Computed values

rev-vdW-DF2 run on C₂H₄ adsorbed on Al₃Sc(111) exposing both Al and Sc atoms (remark: this method missed its lab check) finished: adsorption energy (negative if bound) = -0.99 eV, formation energy (against CH4(g) and H2(g)) = 1.37 eV
rev-vdW-DF2//r2SCAN+rVV10 run on Mo(NMe2)4 adsorbed on bare α-MoO3(010), coverage 0.77 per nm², intact (remark: not checked against measurements; electrons probably enter the slab's conduction band, so it's sensitive to the cell and method) finished: adsorption energy (negative if bound) = -2.81 eV
r2SCAN+rVV10//rev-vdW-DF2 run on adsorbed atomic Cl on Si-terminated, (112)-oriented tetragonal MoSi₂ predosed with O to a coverage of 9.7 × 10¹⁴ atoms/cm², 1.24 nm² cell (remark: the same calculation in rev-vdW-DF2 missed its lab check on clean surfaces; the surface itself rearranges; the layer rearranges into a lower form than its reference; the layer has a lower arrangement that the search missed; the search may have missed a lower arrangement of the layer; may include a further rebuilding of the surface) finished: adsorption energy (negative if bound) = -3.76 eV, change in adsorption energy from the clean surface (positive if weaker) = 0.12 eV
HSE06-D3//r2SCAN+rVV10 run on NF3 adsorbed on bare monoclinic ZrO2(-111), coverage 0.75 per nm², intact (remark: not checked against measurements; at best metastable, as a reacted form is lower in r2SCAN+rVV10) finished: adsorption energy (negative if bound) = -0.38 eV
rev-vdW-DF2 run on Ru(EtCp)2 adsorbed on Ru(0001) precovered with 5.0 H per nm², 1.59 nm² cell (remark: this method missed its lab check on clean surfaces; the search may have missed a lower arrangement of the layer) finished: adsorption energy (negative if bound) = -1.43 eV, change in adsorption energy from the clean surface (positive if weaker) = 0.03 eV
rev-vdW-DF2//r2SCAN+rVV10 run on H₂O₂ on partially silylated alpha-cristobalite SiO₂(101) with 2.4 OSiMe3 and 2.4 OH per nm², coverage 0.61 per nm², intact (remark: not checked against measurements; one of several forms of this termination; at best metastable, as a reacted form is lower in r2SCAN+rVV10) finished: adsorption energy (negative if bound) = -0.75 eV
RPBE-D3//r2SCAN+rVV10 run on CF₂/wz-ZnO(101̄0), hydroxylated (terminal OH: 3.0 nm⁻², bridging OH: 3.0 nm⁻², H₂O: 3.0 nm⁻²), coverage 0.75 per nm², intact (remark: not checked against measurements; at best metastable, as a reacted form is lower in r2SCAN+rVV10; a bond of the surface opens) finished: adsorption energy (negative if bound) = -1.43 eV
rev-vdW-DF2//r2SCAN+rVV10 run on HfCl₄/H:4H-SiC(0001̄), with each top-layer C bonded to a single H, coverage 1.02 per nm², intact (remark: not checked against measurements) finished: adsorption energy (negative if bound) = -0.37 eV
rev-vdW-DF2 run on HCHO on Ir(111) bearing a (2×2) quarter layer of O at fcc sites, coverage 0.98 per nm², intact (remark: not checked against measurements; at best metastable, as a reacted form is lower in r2SCAN+rVV10) finished: adsorption energy (negative if bound) = -0.82 eV
rev-vdW-DF2 run on atomic F adsorbed on Mo(110) precovered with 7.1 C per nm², 1.12 nm² cell (remark: this method missed its lab check on clean surfaces; the surface itself rearranges; the layer has a lower arrangement that the search missed; the search may have missed a lower arrangement of the layer; may include a further rebuilding of the surface) finished: adsorption energy (negative if bound) = -5.62 eV, change in adsorption energy from the clean surface (positive if weaker) = -0.43 eV
RPBE-D3//r2SCAN+rVV10 run on NH₃ adsorbed on the β-Si₃N₄(0001) surface bearing 6.0 Cl and 6.0 NH groups per nm², coverage 0.67 per nm², intact (remark: not checked against measurements) finished: adsorption energy (negative if bound) = -0.16 eV
ωB97M-V//r2SCAN+rVV10 run on CF₄ on mono-F-terminated Si(100)-(2×1), both dimer atoms carrying one F each, coverage 0.85 per nm², intact (remark: not checked against measurements) finished: adsorption energy (negative if bound) = -0.25 eV